Calculated properties

Crystal; Space group; Case; Functional; Lowest optical phonon at the zone centre (negative if imaginary) [cm⁻¹]
In4GaAs5; Imm2; -; PET-OMat-S (machine-learned potential); 45.68
Cd4Zn2Se2Te3S; P1; +2% biaxial (100) strain at constant perpendicular cell length; Stillinger-Weber (force field); 64.90